DFT results

r2SCAN run on rhombohedral NiCu₃ (R3̄m), substitutional Pt on the Cu site (site 3 of 4), x_Pt = 4.17% finished: unit-cell edge length a = 2.516 Å, unit-cell parameter c = 49.40 Å, average of the 12 shortest interatomic distances from the doping site = 2.554 Å, atomic volume change ΔΩ/Ω0 = 1.447 %
HSE06 run on HfV2O6 (C2/m), Sb substituting for V, 1 in 6 finished: unit-cell edge length a = 10.45 Å, b lattice parameter = 3.458 Å, unit-cell parameter c = 7.099 Å, average of the 5 shortest interatomic distances from the doping site = 2.062 Å, atomic volume change ΔΩ/Ω0 = 3.063 %
r2SCAN run on tetragonal Mg₂ZrO₄ (I4₁/amd), substitutional Ga on the Mg site, 1 out of 8 finished: unit-cell edge length a = 6.117 Å, unit-cell parameter c = 8.661 Å, average of the 6 shortest interatomic distances from the doping site = 2.069 Å, atomic volume change ΔΩ/Ω0 = 0.724 %
r2SCAN run on BaScAuSe3 (Cmcm) finished: unit-cell edge length a = 4.135 Å, b lattice parameter = 14.08 Å, unit-cell parameter c = 10.50 Å